Within r2SCAN-D4//ωB97X-D3(BJ), electron-induced dipolar dissociation (DD) of an isolated SbF molecule into Sb⁺ and F⁻ (remark: not checked against measurements; an atom's spin-orbit lowering may be too small) is found to have a reaction threshold energy from thermochemistry at 0 K of 9.79 eV.

the gas-phase electron–CH$_3$CHF collision process yielding the CH$_3$CF⁺ fragment ion, a neutral H atom and 2 free electrons (parent molecule: 1-fluoroethyl radical) was studied in ωB97M-V//ωB97X-D3(BJ) (remark: not checked against measurements), where its reaction threshold energy from thermochemistry at 0 K equals 12.63 eV.